1. BaPbI (R-3m), two-dimensional (2D) nanosheet, 1 layer: rev-vdW-DF2 formation energy -1.23 eV/atom